DFT results

Task: estimate the DFT-HSE06 result for Mn3Se2S4 [Pbca].
Answer: energy of formation -0.73 eV per atom

Task: estimate the r2SCAN+rVV10 result for InGaSeS2 [R3m] (remark: the crystal is unstable).
Answer: energy given off on taking up O2 5.43 eV per molecule

Task: estimate the DFT-r2SCAN result for Mg3Si9B36C [R3m].
Answer: net moment 0.00 μB per atom

Q: What does DFT-r2SCAN give for Ga2Au3Y(2 1 0) [Pnma]?
A: The work function is 4.45 eV.

Task: estimate the the RPA on the volume (on r2SCAN's orbitals) result for K3AlO3 [C2/m].
Answer: volume by the RPA 17.25 Å³ per atom

Q: What does r2SCAN+U give for Pr2NiRhO6 [P21/c] (remark: 4f moments left out)?
A: The largest atomic moment is 1.65 μB, the magnetisation is 0.00 T and the lead of parallel spins over the best other order is -6 meV per magnetic atom.

Q: What does diffusion Monte Carlo on cohesion (with LDA's fixed nodes, against r2SCAN+rVV10) give for δ-Y2S3?
A: The correction by diffusion Monte Carlo to the cohesive energy is -0.05 eV per atom.

Task: estimate the DFT-r2SCAN result for LaBi2O4Cl [P4/mmm].
Answer: electronic permittivity by r2SCAN 5.17